Fe on Ga's site next to a vacancy of N in wurtzite GaN in P63mc (charge +1, spin 5/2, about Cs symmetry, nucleus: Ga with 4 N at 1.94 to 1.95 Å, 3.19 Å from the atom with the most spin, mean of 2 alike) was studied in PBEsol on HSE06 geometries (remark: the sign means little, as η is near 1), where its CQ(⁶⁹Ga) equals 4.66 MHz.

Within r2SCAN, an O atom (bonded to 4 Zn; 3.48 Å from the defect) at an O vacancy (charge +2; the missing O was bonded to 4 Zn; nearest metals Zn at 2.3 Å, Zn at 2.7 Å, Zn at 2.8 Å, Zn at 3.4 Å and Zn at 3.7 Å) in non-crystalline Ga-Zn oxide of metal composition Ga:Zn = 1:5 (remark: not checked against measurements; a learned potential made the glass; without the cell's charged background, about 0.2 eV higher per unit of positive charge; with the core hole its sign may differ) is found to have an initial-state oxygen 1s core-electron binding energy minus its mean value in the film without defects of 0.03 eV and an initial-state oxygen 1s core-electron binding energy minus that of the same atom without the defect of 0.03 eV.